Computed values

Formula & Case & Method & Electron affinity [eV] \\
\hline
silicon(IV) sulfide (SiS$_{2}$) & nanosheet, two layers, parallel, S over S & PBEsol+D3(BJ) & 5.10 \\